Ni₃ScB₂ (Imma) was studied in DFT-r2SCAN, where its energy of formation equals -0.6 eV per atom.